First-principles data

Ru2Al3 (I4/mmm) / r2SCAN / E_form -0.76 eV per atom
Mn₃Tl₂Te₆ (C2/m) / r2SCAN / E_form -0.42 eV per atom